Calculated properties

Task: estimate the transition-state theory on rev-vdW-DF2//r2SCAN+rVV10 (no better than guessing on published processes) result for the initial uptake of methoxo(methyl)bis(methylcyclopentadienyl)hafnium with no inhibitor on bare TiN(100) versus amorphous SiO2 with 4.1 OH per nm² (precursor at 10 Pa) (remark: this method missed its lab check on sticking probabilities; first steps on ideal surfaces, not a film's selectivity; one patch of a glass that a learned potential made; the limits are for a further step that takes 1 s or no time; the reference surface relaxed to a lower form; the slab has a lower form; this approach missed its lab check on selectivity; uptake on TiN(100) may be too high).
Answer: lower limit of log10 of the uptake rate on TiN(100) over that on SiO2 (150 °C) -6.9, lower limit of log10 of the uptake rate on TiN(100) over that on SiO2 (250 °C) -8.8, lower limit of log10 of the uptake rate on TiN(100) over that on SiO2 (350 °C) -9.5, upper limit of log10 of the uptake rate on TiN(100) over that on SiO2 (150 °C) -4.0, upper limit of log10 of the uptake rate on TiN(100) over that on SiO2 (250 °C) -3.9 and upper limit of log10 of the uptake rate on TiN(100) over that on SiO2 (350 °C) -3.4